DFT results

freestanding rutile-type SnO2 (P42/mnm) nanosheet with (110) faces and a thickness of 4 cation layers, 2×1 supercell, 2 × (NH substituted for O) per 43 Å² cell on each surface; r²SCAN+rVV10 (remark: not checked against measurements); tensile surface stress along the 6.40 Å in-plane lattice vector (compression negative): 2.00 N/m; in-plane surface stress normal to the 6.40 Å lattice vector (positive = tensile): -0.29 N/m; shear surface stress abs(f_12) (axis 1 along the 6.40 Å lattice vector): 0.00 N/m